{"compound": "Rh4TiZrHf6", "space_group": "No. 107", "method": "LAK", "remark": "doubtful: it includes the strain energy of another functional's geometry", "mixing enthalpy with respect to P4mm Hf3ZrRh2 and P4mm Hf3TiRh2 [meV per atom]": 6.963}